Calculated properties

formula & space group & system & method & remark & result \\
\hline
MgZnO2 & Pmc21 & Pd on Mg's site, an ordered alloy & DD-RSH-CAM & less sure for a partly filled d or f shell; the host's gap may be too wide & (+/0) CTL above the VBM 2.62 eV; (+/0) CTL below the CBM 3.11 eV; (0/-) CTL above the VBM 4.54 eV; (0/-) CTL below the CBM 1.19 eV \\
amorphous Ga-Zn oxide (Ga:Zn = 1:2) & - & O atom (of a hydroxyl; neighbours Zn at 2.01 Å (which has 4 O), Zn at 2.04 Å (4 O), Zn at 2.05 Å (4 O); H at 0.969 Å; 0.97 Å from the defect) at interstitial H (charge +1; as a hydroxyl; nearest metals Zn at 2.4 Å, Zn at 2.5 Å, Zn at 2.6 Å, Zn at 3.2 Å and Zn at 3.2 Å) & r²SCAN with a full core hole & such values missed their lab check; a learned potential made the glass & O K-edge XAS onset shift vs. the same atom in the defect-free structure 1.82 eV; O K-edge NEXAFS centroid shift referenced to the same atom without the defect 0.84 eV \\
cleavage of the Hf-O bond in Hf(OSiH$_{3}$)$_{2}$(OH)-OSiH$_{3}$ (a model cluster for Hf silicate) by aqueous H$_{3}$PO$_{4}$ & - & 3 further explicit waters, etchant at 1 mol/L, a path on which the metal first binds the new group & ωB97M-V/C-PCM//B3LYP-D4 & this method missed its lab check; the metal has fewer neighbors than in many solids, so may react far more easily than its film; the metal may hold too few waters; ωB97M-V's barriers on metals are below measured ones; forms with a further bridge, which can be much lower, were left out & free energy of activation ΔG$_{act}$ (25 °C, max. rise from reactants or any prior minimum) 64.6 kJ mol⁻¹; log10 of the per-bond transition state theory rate in s⁻¹ at 25 °C in 1 M etchant 1.5 \\
beta-Ga$_{2}$O$_{3}$ & - & oxygen-site vacancy adjacent to tin on the gallium site, on the Ga site with 6 O neighbours at a mean 2.00 Å and the O site with 4 Ga neighbours at a mean 2.01 Å, net spin 1 μB at charge +2 and 0 μB at charge +1, in a metastable form at charge +2 and +1 & HSE06 & one charge is never the lowest (negative U); the pair isn't bound at some charges & (2+/+) CTL above the VBM 2.50 eV; (2+/+) CTL below the CBM 1.71 eV \\
AlH(CH$_{3}$)$_{2}$* dissociation to Al(CH$_{3}$)$_{2}$* and H* on the Al/Ir-terminated IrAl(110) surface at a preadsorbed F coverage of 9.8 nm⁻² & - & 1.02 nm² cell & harmonic transition-state theory on r²SCAN+rVV10//rev-vdW-DF2 & the same calculation in rev-vdW-DF2 missed its lab check on clean surfaces' barriers; the surface itself rearranges; an adsorbed state may be short-lived; the layer has a lower arrangement that the search missed; the saddle has no imaginary mode on a rigid slab; the layer rearranges into a higher form than its reference, and a lower one may exist; the search may have missed a lower arrangement of the layer; may include a further rebuilding of the surface & 300 °C reverse rate constant per site at unit coverages, log10(k/s⁻¹) 9.8 \\
gas-phase dissociative ionization e⁻ + Rh(NH2)(chd) → Rh(chd)⁺ + NH2 + 2 e⁻ & - & chd: 1,3-cyclohexadiene & CCSD(T)//ωB97X-D3(BJ) & not checked against measurements; some of this molecule's thresholds have a large triples correction & reaction threshold energy from thermochemistry at 0 K 9.47 eV \\
cubic diamond (C) & - & substitutional nickel atom, charge +1, spin 1/2, about C2v symmetry, nucleus: Ni with 4 C at 1.75 to 1.78 Å, part of the defect and with the most spin & r²SCAN on HSE06 geometries & not checked against measurements & ⁶¹Ni quadrupole coupling constant -59.1 MHz \\
gaseous VCpF⁻ & - & quintet, anion of: (cyclopentadienyl)fluorovanadium & B2GP-PLYP-D3(BJ)//ωB97X-D3(BJ) & the singlet is spin-contaminated, so the true gap may differ much; a ground state's spin is unsure; the ion is at best metastable & ΔE(quintet → singlet) excluding zero-point energy 0.21 eV \\
amorphous InGa$_{3}$Zn$_{2}$O$_{8}$ capped with amorphous Al$_{2}$O$_{3}$ & - & Ga atom (bonded to 4 O at 1.81 to 1.89 Å; 2.4 Å from the defect's centre; 0.4 Å into the amorphous InGa3Zn2O8 from the interface) at an O vacancy (charge +2; 0.2 Å into the amorphous InGa3Zn2O8 from the interface) in a stack & HSE06 & one small model of the interface; includes a wider rearrangement of the stack & gallium partial atomic charge (IAO scheme, ground state) 1.12 e \\
free-standing rs-AlN(100) (bulk space group Fm-3m, thickness of 8 cation layers) & - & 2×2 cell, with 3 H2O taken up on each face per 32 Å² cell & r²SCAN+rVV10 & not checked against measurements; it may have no barrier to the lower form; only metastable & average cation Bader charge in cation layer 1 from the surface (averaged over both surfaces) 2.47 e; average cation Bader charge in cation layer 2 from the surface (averaged over both surfaces) 2.47 e; average cation Bader charge in cation layer 3 from the surface (averaged over both surfaces) 2.47 e; average cation Bader charge in cation layer 4 from the surface (averaged over both surfaces) 2.47 e \\
antipolar orthorhombic (Pbca) ZrO2 with Lu on 6.25% of the cation sites and compensating vacancies on 1.56% of the O sites & - & clamped to the polar phase's (111) plane at +2% biaxial strain, in its own lowest orientation, one quasi-random Zr30Lu2O63 cell & r²SCAN+rVV10 & - & cell volume per cation 34.72 Å³; mean of the two in-plane normal stresses (positive in tension) 7.1 GPa \\
amorphous LaAlO3 & - & reaction Al-O + HF → Al-F + H-O of one molecule with one Al-O bond, at one 1.77 Å bond picked as typical, with the attacked Al bonded to 4 O, and the leaving O to 1 Al and 3 La at angles of 98°, 101° and 139° to the bond & r²SCAN+rVV10 & a learned potential made the glass; other bonds change too; the molecule falls apart with no barrier; the attacked bond doesn't fully break; includes a lasting rearrangement of the glass & ZPVE contribution to the reaction energy ΔE$_{r}$ (w.r.t. the gas-phase reactant and guest-free glass) 0.11 eV \\
vapor-phase conversion of ZrH$_{2}$Cl$_{2}$ and SiH$_{4}$ into ZrH$_{3}$Cl and SiH$_{3}$Cl by exchange of ligands & - & - & PW6B95-D3(BJ)//ωB97X-D3(BJ) & not checked against measurements & heat of reaction ΔH at 298 K 134.4 kJ mol⁻¹ \\
(101)-oriented α-cristobalite SiO$_{2}$ with a single-silanol surface concentration of 4.9 × 10¹⁴ cm⁻² & - & C atom (in C8H19MoN2S; bonded to 3 H and C; one of 6 alike) of the adsorbed product of the step O-Mo(NtBu)2(NMe2)* + H2S → O-Mo(NtBu)2(SH)* + HNMe2 (earlier: Mo(NtBu)2(NMe2)2 binds at O-H and loses NMe2 as HNMe2), coverage 0.61 per nm² & r²SCAN on r²SCAN+rVV10 geometries & the product may have lower forms & ground-state partial charge on C from Bader analysis 0.04 e; Bader atomic charge q(C) in the core-hole final state, hole charge counted -1.09 e; screening electrons gained by the adsorbate with the core hole (Bader count, which overstates charge transfer) 0.08; full span of initial-state C 1s XPS shifts within the set of like atoms (highest − lowest) 0.21 eV \\
Al(CH3)Cp adsorbed on Al/Cu-terminated θ-CuAl2(101) & - & - & rev-vdW-DF2 & this method missed its lab check & formation energy (reference species: Al(s), CH$_{4}$(g), H$_{2}$(g)) 5.46 eV \\
the reaction CH2CHCH* → CHCHCH* + H* on Al-terminated NiAl(100) & - & - & r²SCAN+rVV10//rev-vdW-DF2 & the same calculation in rev-vdW-DF2 missed its lab check & activation energy (E$_{a}$) relative to the adsorbed reactant state 0.89 eV \\
SiH$_{4}$ adsorbed on a CoSi(100) surface terminated by cobalt and silicon and already carrying 1.9 cyclopentadienyl ligands per square nanometer & - & 1.56 nm² cell & optB88-vdW//rev-vdW-DF2 & the same calculation in rev-vdW-DF2 missed its lab check on clean surfaces & E$_{ads}$ (negative if bound) -1.10 eV \\
vapor-phase conversion of GaH(C$_{2}$H$_{5}$)$_{2}$ and SiH$_{4}$ into GaH$_{2}$(C$_{2}$H$_{5}$) and SiH$_{3}$CH$_{2}$CH$_{3}$ by exchange of ligands & - & - & ωB97M-V//ωB97X-D3(BJ) & - & quantum tunnelling correction factor at 100 °C from the Eckart model for the highest transition state 1.1; quantum tunnelling correction factor at 200 °C from the Eckart model for the highest transition state 1.1; quantum tunnelling correction factor at 300 °C from the Eckart model for the highest transition state 1; quantum tunnelling correction factor at 400 °C from the Eckart model for the highest transition state 1 \\
amorphous InGaZnO$_{4}$ with 6.9 OH groups/nm² & - & C atom (bonded to 2 H, N and C; C-N 1.45 Å, C-C 1.53 Å; one of 2 alike) of intact adsorbed SiH2(NEt2)2, coverage 0.43 per nm² & HSE06 ΔSCF on r²SCAN+rVV10 geometries & its lab check passed, but had no case like this; one small patch, and a learned potential made the glass; the surface is metastable, as it has a lower form; at best metastable, as a reacted form is lower; a bond of the surface opens & C 1s binding energy (referenced to the vacuum level of the adsorbate-free surface, calibrated to one measured line) 290.26 eV \\
bare Mo(110) & - & band of the C-H stretch of CH3 bonded to Mo and Si (the lower in wavenumber of 2 such; 2 modes per cell) at the reacting site before the step Cl* + SiMe3* → SiMe3Cl (earlier: SiMe3Cl dissociates at its bond to Cl), 1.1 nm² cell & r²SCAN+rVV10 & - & average length of the bonds undergoing the stretching vibration 1.128 angstrom; bond-parallel Cartesian force constant k$_{∥}$ between the two bonded atoms 20.8 eV/Å² \\
amorphous SiOₓ with x = 1.5 (modelled as Si44O66) & - & one NH3 molecule, at one cell's lowest site, centred 2.45 Å from the nearest atom of the undisturbed glass, closest contact N to Si 2.10 Å & PBE0-D3(BJ) on r²SCAN+rVV10 geometries & not checked against measurements; the glass is a bond-switching model & incorporation energy relative to the isolated gas species (negative if bound) -0.67 eV \\
Rh(hfac)(CO)$_{2}$(ads) → Rh(hfac)(CO)(ads) + CO(ads) on Rh(211) bearing 5.6 O atoms per square nanometre & - & 1.78 nm² cell, hfac: hexafluoroacetylacetonate & rev-vdW-DF2 & - & TS Rh···C distance (bond cleavage) 2.76 angstrom; abs(ν$_{imag}$) at the TS, rigid slab 122 cm⁻¹; transition-state net Bader charge of the adsorbate -0.55 e; zero-point energy correction to the forward activation energy -0.02 eV \\
parallel two-layer stack of MgCl$_{2}$ on HfS$_{2}$ during interlayer slip from the AbC AbC state to the AbC BcA state & - & sites lettered from the bottom, anions in capitals, strained to a common lattice & HSE06-D3(BJ) on r²SCAN+rVV10 geometries & not checked against measurements & change in the electrostatic potential offset (upper vacuum plateau minus lower) -26.1 mV; switchable vertical polarization in 2D (half the absolute difference in areal dipole density between the two states) 0.115 pC/m \\
Al(dmap)Cl adsorbed on Al-terminated Ni2Al3(10-11) & - & dmap: 1-dimethylamino-2-propoxide & r²SCAN+rVV10//rev-vdW-DF2 & the same calculation in rev-vdW-DF2 missed its lab check & formation energy referenced to solid Al and gaseous CH$_{4}$, H$_{2}$O, NH$_{3}$, HCl and H$_{2}$ 0.48 eV \\
the reaction cyclo[CCCHCHCHCH]* → cyclo[CCCCHCHCH]* + H* on Si/Ti-terminated C54-TiSi2(131) (axes a < b < c) & - & - & r²SCAN+rVV10//rev-vdW-DF2 & not checked against measurements & reaction energy with each species adsorbed separately 0.75 eV \\
alpha-Al$_{2}$O$_{3}$ & #167 & zirconium on the aluminum site adjacent to gallium on the aluminum site, charge 0, spin 1/2, about C1 symmetry, nucleus: Ga with 6 O at 1.89 to 2.08 Å, part of the defect, 2.85 Å from the atom with the most spin & r²SCAN on HSE06 geometries & this charge is never the stable one & C$_{Q}$(⁶⁹Ga) 12.9 MHz; Voronoi atomic spin population ρ 0.002 electrons \\
amorphous In-Ga-Zn oxide (In:Ga:Zn = 1:3:6) & - & O atom (bonded to 1 In and 3 Zn; 3.41 Å from the defect) at interstitial H (charge +1; as a hydroxyl; nearest metals Zn at 2.4 Å, Zn at 2.4 Å, Zn at 2.5 Å, In at 2.8 Å and Ga at 2.8 Å) & LAK on r²SCAN geometries & such values missed their lab check; a learned potential made the glass; includes a lasting rearrangement of the glass & electric quadrupole coupling constant C_Q of the O-17 nucleus -3.31 MHz \\
Si$_{3}$N$_{4}$/GaN(1$\bar{1}$00) interface with a nearby nitrogen vacancy & - & 0.5 Å into the GaN from interface 2, at a site bonded to 3 Ga + 1 Si & HSE06 & one site in one model & total spin magnetisation in charge state +2 1 Bohr magnetons; minimum Ga–Ga distance across the vacancy (q = +2) 3.11 angstrom; maximum on-site spin moment from Hirshfeld partitioning, on Ga, charge state +2 0.21 Bohr magnetons \\
CO adsorbate on the Si-terminated (011) surface of PtSi (axis setting b < a < c) precovered with 5.1 Cl atoms per nm² & - & 1.58 nm² cell & r²SCAN+rVV10//rev-vdW-DF2 & the same calculation in rev-vdW-DF2 missed its lab check on clean surfaces & E$_{ads}$ (negative if bound) -0.57 eV; weakening of adsorption relative to the clean surface (positive if weaker) 0.22 eV \\
the aqueous conversion of [CeF4(OH)(H2O)2]⁻ (pentagonal bipyramidal, singlet) to [CeF4(OH)(H2O)]⁻ (octahedral, singlet) & - & balanced by liquid water & PBE0-D3(BJ)/SMD//B3LYP-D4 with no outer waters & not checked against measurements & standard-state Gibbs free energy change (25 °C) -20.2 kJ mol⁻¹ \\
zinc-blende ZnS & - & hydrogen in an interstitial position adjacent to silver on the zinc site, in its lowest form at each charge & HSE06 & not checked against measurements & (+/0) CTL above the VBM 0.07 eV; dε(+1/0)/dP, referenced to the VBM -11 meV/GPa; pressure coefficient of the energy separation from the (+1/0) level up to the CBM 74 meV/GPa \\
clean GaN(10$\bar{1}$0) surface & - & Si atom (bonded to 3 Cl and Si) of intact adsorbed Si2Cl6, coverage 1.01 per nm² & HSE06 ΔSCF on r²SCAN+rVV10 geometries & not checked against measurements; partly dissociated, with a bond stretched by over 18%; at best metastable, as a reacted form is lower & Si 2p3/2 binding energy shift relative to Si bonded to 3 Cl and Si in gas-phase Si$_{2}$Cl$_{6}$ -1.46 eV \\